DD-RSH-CAM predicts that Cd substituting for Ag in BaAgTeF (P4/nmm) (25% Cd) (remark: doubtful: a missing or small moment may come from starting with too little spin, or none) has a calculated widest gap near the Fermi level of 1.909 eV, a net spin moment of the cell of 0.000 μB and a largest spin moment on one atom of 0.000 μB.
LDA gives RbBa2TaO5 (Immm) (remark: doubtful: it includes the strain energy of another functional's geometry) a formation energy of -3.11 eV/atom.
HSE06 predicts that neutral antisite Mg on the Ag sublattice (next to 6 Ag, 2 Al and 6 Mg) in Ag6AlMg5 (C2/m) (24-atom cell, from the pure elements) (remark: doubtful: it includes the strain energy of another functional's geometry) has a formation energy of 0.55 eV.
PBEsol gives the (001) surface of MoCoNi2 (Cmcm) (8.3 Å film) a work function of 5.21 eV.
optB86b-vdW predicts that a neutral H interstitial defect in CsF6HgRb (P3m1) (27-atom cell) (remark: doubtful: the cells may differ in a second way, such as a distortion that only some of them made, so their differences needn't come from the stated change) has a density of states within about 0.4 eV of the Fermi level of 0.552 states/eV per atom.
MS2 gives a neutral Mg monovacancy in MgPtSn (F-43m) (24-atom cell) a density of states within about 0.4 eV of the Fermi level of 0.458 states/eV per atom.
HISS predicts that a two-dimensional (2D) nanosheet of Mo5S6Se4 (Cm) (1 layer) has a calculated band gap of 2.07 eV.
HSE06 gives Sr2Hg3Al (P-6m2) (remark: doubtful: it includes the strain energy of another functional's geometry) a formation energy of -0.45 eV/atom.